Computed values

GaN, arsenic on the nitrogen site paired with fluorine on the nitrogen site, total spin moment of 1 μB in the +1 charge state and 0 μB in the 0 charge state by DD-r2SCAN + one-dimensional multiphonon theory with HSE06 coupling (remark: one charge is never the lowest (negative U); from an extrapolated curve; such values missed their lab check badly, and real capture can be far faster) → direct MPE hole capture cross section at room temperature (initial charge 0) 4.6e-20 cm²
a parallel bilayer of CdI2-type ZnBr2 on HfSe2 in AbC CaB stacking, sites lettered from the bottom, anions in capitals, strained to a common lattice by optB86b-vdW (remark: not checked against measurements) → ΔV (top vacuum − bottom vacuum) 112.8 mV